DFT results

Q: What does GFN1-xTB (tight binding) give for Ga2InP2As [I-4m2, no. 119]?
A: The bulk modulus is 70 GPa.

Task: estimate the HSE06 result for Cu2BaSi [P63/mmc, no. 194].
Answer: bulk modulus 58 GPa

Q: What does HSE06 give for Al2V3Nb3 [I4mm, no. 107]?
A: The bulk modulus is 166 GPa.

Task: estimate the PET-OMat-S (machine-learned potential) result for KNaAl2Si2 [P4mm].
Answer: bulk modulus 27 GPa

Q: What does PET-OMat-S (machine-learned potential) give for CuYOTe [P4/nmm, no. 129]?
A: The bulk modulus is 73 GPa.

Task: estimate the MACE-MPA-0+D3(BJ) (machine-learned potential) result for K4Sr4AsPBi2 [I4mm, no. 107].
Answer: bulk modulus 19 GPa

Q: What does PET-MAD-S 1.6 (machine-learned potential) give for tetraindium triselenide [R-3m, no. 166]?
A: The bulk modulus is 43 GPa.

Q: What does SevenNet-l3i5 (machine-learned potential) give for Ba2SiS4 [P21/m]?
A: The bulk modulus is 22 GPa.

Task: estimate the SevenNet-0 (machine-learned potential) result for Ni4RhW [F-43m, no. 216].
Answer: bulk modulus 247 GPa

Task: estimate the SG4 result for MgSrBaAs2 [Cmc21, no. 36].
Answer: bulk modulus 40 GPa

Task: estimate the SevenNet-0 (machine-learned potential) result for HfY2LaO [P4/mmm, no. 123] (remark: doubtful: it relaxed to a cell whose proportions differ from the given one's by over 8%).
Answer: bulk modulus 63 GPa

Task: estimate the PET-OMAD-S (machine-learned potential) result for ScCsO2 [P4/nmm, no. 129].
Answer: bulk modulus 38 GPa

Task: estimate the PBEsol result for B5N4P [I-4m2].
Answer: bulk modulus 313 GPa

Q: What does EAM (force field) give for AuAg5Ti2 [Cmmm, no. 65]?
A: The bulk modulus is 117 GPa.

Task: estimate the MACE-MPA-0 (machine-learned potential) result for IrRu7 [Fmm2, no. 42].
Answer: bulk modulus 370 GPa

Task: estimate the PBEsol result for ZrAl2ZnN4 [Pm, no. 6].
Answer: bulk modulus 171 GPa